Simulation summary

Task: estimate the r2SCAN meta-GGA result for tantalum at the coincidence-lattice interface of rhodium (111) with the aluminum-terminated (0001) face of α-phase Al2O3 (most stable site, one solute atom per 0.75 nm², matched at 3:1 surface cells, rotated by 30°, Al2O3 strained by -2.2% and -2.2%) (remark: an idealized interface, with no sites tried inside the Al2O3; the host has moments that may be an artifact).
Answer: nearest Rh neighbour distance from the Ta solute 2.64 Å and V_Vor(Ta solute) 13.6 Å3